First-principles data

formula, symmetry, case, method, remark, substitution energy E_sub [eV]
MgB7, Imma, "Zn substituting for B (site 1 of 5), 1 in 28", AM05, doubtful: it includes the strain energy of another functional's geometry, 3.43
CuAl2-type AgIn2, -, "Bi_{Ag}, 1 out of 8", BEEF-vdW, -, 0.57
rock-salt SeSn, Fm-3m, "As_{Se}, 1 out of 16", PBEsol, doubtful, 0.84
Au4GeSb3, Pm-3m, "Ni_{Au} (next to 6 Sb), 1 out of 16", r2SCAN, doubtful, -0.18
HfS3SeSn, P-1, "P_{Se}, 1 out of 4", SevenNet-l3i5+D3(BJ) (machine-learned potential), -, 1.76
AgBa2NRh, P4/mmm, "Au_{Ag}, 1 out of 6", GAM, doubtful: it includes the strain energy of another functional's geometry, -0.91
Fe3O4, Amm2, "Sc_{Fe} (site 1 of 2), 1 out of 18", PBEsol, doubtful: the cell isn't fully relaxed, -5.97
AgGaS3Zn, Cm, "Se_{S} (next to 1 Ag, 1 Ga and 2 Zn), 1 out of 18", r2SCAN, -, 0.32
2H beta-CCuNS, -, "Cd_{Cu}, 1 out of 8", HSE06, doubtful: it includes the strain energy of another functional's geometry, 2.09
Hf2N4TiZr, P3m1, "O_{N} (next to 6 Hf), 1 out of 16", LDA, doubtful: it includes the strain energy of another functional's geometry, -1.69
Co2FeGa, Fm-3m, "Sb_{Fe}, 1 out of 8", PET-OMat-S (machine-learned potential), -, 1.24
MgScNO, P4/mmm, "Cd substituting for Sc, 1 in 8", MS-B86bl, -, 6.47
InN6Sc3Y2, C2, "C_{N} (site 1 of 3), 1 out of 18", PBEsol, -, 3.85
Al4CuNi2Pt, P4mm, "Zn_{Al} (next to 6 Al and 8 Ni), 1 out of 16", PBEsol, -, 0.74
Pb2SSe, Pm, "N_{S} (site 2 of 3), 1 out of 6", vdW-DF, doubtful: it includes the strain energy of another functional's geometry, 3.79
C2K2MgO6, R-3m, "Al_{C}, 1 out of 8", PET-OMat-S (machine-learned potential), -, -0.27